We ran rVV10 on C6H16ClN (space group P31c) (at 1 GPa) and found that its frequency of the lowest Γ-point optical mode (negative values denote imaginary frequencies) is 55.12 cm^-1.